DFT results

Formula	Symmetry	System	Method	Result
YMoN3	Ama2	-	r2SCAN	enthalpy of formation -1.09 eV/atom
GaIn<sub>2</sub>AsSb<sub>2</sub> (100)	I-4m2	slab thickness = 4.4 Å	mBEEF	electron affinity (EA) 4.07 eV
Ti3Zn2Ga	Cmmm	(100) surface, 7.9 Å film	vdW-DF2	vacuum work function 4.28 eV
Pd<sub>4</sub>V<sub>3</sub>	P6/mmm	neutral antisite vanadium on the palladium sublattice (14-fold site), 28-atom simulation cell	PBEsol	near-Fermi-level density of states (DOS, window half-width ≈ 0.4 eV) 0.911 states/eV per atom
Ga<sub>2</sub>Mg<sub>2</sub>S<sub>5</sub>	P-3m1	-	rVV10	electron effective mass 0.19 m_e
Cs<sub>4</sub>HClBr<sub>2</sub>	P2/m	sulfur replacing bromine (site 2 of 2), 1/8 substitution	HSE06	lattice parameter a 8.603 angstrom; lattice parameter b 5.014 angstrom; cell length c 8.721 angstrom; average bond length at the dopant site (6 nearest neighbors) 3.643 angstrom; change in average atomic volume -0.238 %
AsP<sub>3</sub>	Cm	two-dimensional crystal, 3 layers thick	LDA	calculated E<sub>g</sub> (direct) 0.462 eV
Li2AgAsS4	I-42m	(100) surface, 13.9 Å film	r²SCAN+rVV10	calculated electronic band gap 1.40 eV
Hf<sub>2</sub>CBi (11-20)	P6<sub>3</sub>/mmc	slab thickness = 5.1 Å	SevenNet-0 (machine-learned potential)	surface energy 1.44 J/m^2
PbSnSe2	R-3m	(11-20) surface, 4.3 Å film	HSE06	electron affinity (EA) 3.21 eV
HfZr4Se7Te3	P3m1	neutral Se vacancy (site 2 of 7), 45-atom cell	MS1	near-Fermi-level density of states (DOS, window half-width ≈ 0.4 eV) 0.312 states/eV per atom
Al<sub>3</sub>Ga<sub>2</sub>BAs<sub>6</sub>	Pm	silicon replacing gallium (site 2 of 2), 1/4 substitution	HSE06	calculated widest band gap in the vicinity of the Fermi level 1.151 eV; calculated HOMO-LUMO energy gap ΔE<sub>HL</sub> 0.000 eV
Cr<sub>3</sub>N	P312	neutral chromium-site vacancy, 24-atom simulation cell, N-rich chemical potentials	PET-MAD-S 1.6 (machine-learned potential)	energy of formation 1.50 eV
FeHf<sub>6</sub>As<sub>2</sub>	P-62m	-	r2SCAN	ν<sub>H</sub> 0.260; longitudinal wave velocity of the polycrystalline aggregate 4.491 km s⁻¹; shear sound speed (polycrystalline) 2.558 km s⁻¹; elastic Debye temperature θ<sub>D</sub> 319.3 K
MgCaSb<sub>2</sub> (100)	Pmmn	slab thickness = 4.4 Å	HISS	calculated electronic band gap 1.07 eV
NaP	-	(001) thin film, ~10 Å thick	LDA	ionisation energy 2.88 eV